Computed values

CaCu3Co4O12 [Im-3], neutral Co vacancy, Co-rich / r²SCAN+U / formation enthalpy: 5.13 eV